Simulation summary

Formula; Symmetry; Functional; Result
ZrVO3(PO4); P-3; GGA-PBEsol; ρ 2.70 g/cc
ZrHg3Cd5 intermetallic; P31m; r2SCAN+rVV10; "ρ 10.71 g/cc; ΔE vs. competing phases 91 meV per atom; E_coh per atom 1.65 eV atom⁻¹; DOS at the Fermi level 0.46 per eV per atom"
potassium titanium molybdenum oxide K2TiMoO6; R3m; r²SCAN; "ρ 4.27 g/cc; ΔE vs. competing phases 62 meV per atom; E_coh per atom 5.44 eV atom⁻¹"
lanthanum gallium nitride La3GaN; Cmcm; r²SCAN; "ρ 6.42 g/cc; E_coh per atom 4.78 eV atom⁻¹; DOS at the Fermi level 0.683 per eV per atom"
Tl2Se3(PF6)2; P-1; r2SCAN+rVV10; "ρ 4.70 g/cc; ΔE vs. competing phases 24 meV per atom; E_coh per atom 3.89 eV atom⁻¹"
beryllium nickel fluoride BeNiF6; R-3; r2SCAN+U; "ρ 4.11 g/cc; ΔE vs. competing phases 103 meV per atom"
rubidium niobium sulfide RbNbS2; R3m; r2SCAN+rVV10; "ρ 4.82 g/cc; ΔE vs. competing phases 27 meV per atom; E_coh per atom 4.82 eV atom⁻¹"
cesium thallium selenide CsTlSe; P6_3mc; r²SCAN; "ρ 5.66 g/cc; ΔE vs. competing phases 57 meV per atom; E_coh per atom 2.64 eV atom⁻¹"